DFT results

According to AM05, tetragonal Ru3CuAl4 (P4/mmm) (remark: doubtful: it includes the strain energy of another functional's geometry) has a formation energy per atom of -0.58 eV atom⁻¹.
According to DFT-PBEsol, Ti4CuC2Sb (P-6m2) has a formation energy per atom of -0.60 eV atom⁻¹.
At the DFT (r2SCAN) level, cubic ordered In0.75Ga0.25P (P-43m) shows a formation energy per atom of -0.39 eV atom⁻¹.
At the WC level, tetragonal LaZr5Al4 (P4/mmm) (remark: doubtful: it includes the strain energy of another functional's geometry) shows a formation energy per atom of -0.32 eV atom⁻¹.
At the optB86b-vdW level, tetragonal AgCuIn (I4mm) shows a formation energy per atom of 0.05 eV atom⁻¹.
At the DFT (r2SCAN) level, trigonal CsKSeF6 (P312) shows a formation energy per atom of -2.35 eV atom⁻¹.
At the r2SCAN+rVV10 level, Hf3PbC (Cmcm) shows a formation energy per atom of -0.63 eV atom⁻¹.
According to SevenNet-0 (machine-learned potential), tetragonal ordered HfSi0.5Ge0.5O4 (I-4m2) has a formation energy per atom of -2.92 eV atom⁻¹.
According to BEEF-vdW, hexagonal V4InZnC2 (P-6m2) has a formation energy per atom of -0.36 eV atom⁻¹.
At the vdW-DF-cx level, tetragonal Ti2PdNiZn2In2 (P-4m2) shows a formation energy per atom of -0.26 eV atom⁻¹.
At the hybrid DFT (HSE06) level, trigonal Rh2CuAl2 (P3m1) shows a formation energy per atom of -0.66 eV atom⁻¹.
According to optPBE-vdW, monoclinic Cd3N2 (C2/m) (remark: doubtful: it includes the strain energy of another functional's geometry) has a formation energy per atom of 0.54 eV atom⁻¹. As measured, Cd3N2 (Sc2O3 type, Ia-3) has a formation enthalpy of 38.6 kcal/mol (298 K).
According to BLYP, rhombohedral AuSbF6 (R-3) has a formation energy per atom of -1.71 eV atom⁻¹.
According to DFT (r2SCAN), tetragonal Li5Pt (P4/mmm) has a formation energy per atom of -0.23 eV atom⁻¹.
According to rev-vdW-DF2, trigonal Ta4W2Ru3 (P-3m1) (remark: doubtful: it includes the strain energy of another functional's geometry) has a formation energy per atom of -0.14 eV atom⁻¹.
According to DFT-PBEsol, tetragonal MnCo4 (I4/m) (remark: doubtful) has a formation energy per atom of 0.04 eV atom⁻¹.
According to hybrid DFT (HSE06), tetragonal AuGaTe2 (I-42d) has a formation energy per atom of -0.33 eV atom⁻¹.
According to DFT-PBEsol, tetragonal MnCo2Al3 (P4/mmm) has a formation energy per atom of -0.49 eV atom⁻¹.
According to DFT-PBEsol, monoclinic Mg2GaAl2 (P2/m) has a formation energy per atom of -0.03 eV atom⁻¹.
At the OFR2 level, orthorhombic TiRu2 (Cmcm) (remark: doubtful: it includes the strain energy of another functional's geometry) shows a formation energy per atom of -0.20 eV atom⁻¹.
At the HSE06+D3(BJ) level, rhombohedral HfTeH2 (R-3m) shows a formation energy per atom of -0.67 eV atom⁻¹.
At the PET-OMat-S (machine-learned potential) level, rhombohedral CsZnSb (R3m) shows a formation energy per atom of -0.31 eV atom⁻¹.
According to DFT (r2SCAN), Mg4STe3 (R3m) has a formation energy per atom of -1.16 eV atom⁻¹.
At the DFT (r2SCAN) level, LiFeZr2O6 (R3) shows a formation energy per atom of -2.88 eV atom⁻¹.
At the optB86b-vdW level, rhombohedral Cu3Mn (R-3m) (remark: not the ground state; doubtful: it includes the strain energy of another functional's geometry) shows a formation energy per atom of 0.21 eV atom⁻¹.
According to DFT-PBEsol, cubic YZrPtPd (F-43m) has a formation energy per atom of -0.85 eV atom⁻¹.
According to DFT (r2SCAN), orthorhombic CsLiAuBi (Ama2) has a formation energy per atom of -0.45 eV atom⁻¹.
According to LDA+SOC, tetragonal BaCu2GaGe (I-4m2) (remark: doubtful: it includes the strain energy of another functional's geometry) has a formation energy per atom of -0.23 eV atom⁻¹.
At the MS1 level, monoclinic ordered Zr2Se0.5S0.5 (C2/m) (remark: doubtful: it includes the strain energy of another functional's geometry) shows a formation energy per atom of -1.02 eV atom⁻¹.
According to PET-OMat-S (machine-learned potential), monoclinic Sn2TiTe6 (C2/m) (remark: doubtful: it includes the strain energy of another functional's geometry) has a formation energy per atom of -0.30 eV atom⁻¹.
According to r2SCAN+SOC, PbHg4Se4Te (I-4m2) (remark: doubtful: it includes the strain energy of another functional's geometry) has a formation energy per atom of -0.26 eV atom⁻¹.
At the r2SCAN+SOC level, Ir2ZnAl (P4/mmm) shows a formation energy per atom of -0.65 eV atom⁻¹.